Computed values

## PuFe2Si2 (space group C2/m, No. 12)
DFT (r2SCAN) results
energy of formation: -0.44 eV/atom

## Y3Mg4Al2 (space group P-62m)
DFT (PBE) results
energy of formation: -0.25 eV/atom

## CaThN2 (space group R-3m, No. 166)
HSE06+D3 results
energy of formation: -1.61 eV/atom

## PdCu4 (space group I4/m, No. 87)
DFT (r2SCAN) results
energy of formation: -0.07 eV/atom

## SrAg6O8 (space group Fm-3m, No. 225)
DFT (r2SCAN) results
energy of formation: -0.54 eV/atom

## Hf3BN (space group R-3m, No. 166)
DFT (r2SCAN) results
energy of formation: -1.09 eV/atom

## PdGeTeO6 (space group P312, No. 149)
DFT (r2SCAN) results
energy of formation: -1.12 eV/atom

## ThP2 (space group I4mm, No. 107)
DFT (r2SCAN) results
energy of formation: -1.25 eV/atom